Calculated properties

compound & space group & system & theory & result \\
\hline
Au2TlSb & P-6m2, hexagonal & - & r2SCAN & net magnetization 0.00 μB per atom \\
dibarium trisilicate & P21, monoclinic & - & r2SCAN & G 35 GPa; E-modulus 88 GPa \\
wurtzite beryllium telluride & P63mc, hexagonal & - & r2SCAN & G 42 GPa; E-modulus 103 GPa \\
WMoTe2Se2 & P-6m2, hexagonal & carriers: holes & a model fitted to full electron-phonon transport (PBEsol, on bands fitted to HSE06's, with spin-orbit coupling) & maximum p-type power factor (direction-averaged, from a model fitted to full matrix elements) 19 μW/(cm K²) \\
cubic perovskite SrTaO3 & Pm-3m, cubic & (210) surface & r2SCAN & surface energy γ 1.17 J m⁻² \\
PdAu3Be4 & R3, rhombohedral & - & isotropic Eliashberg theory in PBEsol & superconducting Tc within the isotropic approximation to Eliashberg theory 1.4 K \\
CuAu3Ga2Al2Te8 & P-4, tetragonal & temperature: 300 & Boltzmann equation in r2SCAN & directionally averaged lattice thermal conductivity κL at 300 K from the r2SCAN phonon BTE 0.39 W m-1 K-1; mean relative phonon linewidth at 300 K (BTE, r2SCAN) 7.07 % \\
Ag3Au3Ge10P12 & R3m, rhombohedral & temperature: 900, bands: hse06, carriers: electrons, doping: 19 & strained cells' stresses (r2SCAN+rVV10) & longitudinal elastic stiffness given to AMSET 139 GPa \\